When Tl3SbS3 [R3m] is calculated with HSE06 hybrid DFT, the calculated smallest direct band-gap energy Eg,dir is 1.23 eV.

We ran r²SCAN+rVV10 on PdSi3P4 [I-42m] and found that its net magnetic moment μ is 0.00 Bohr magnetons per atom.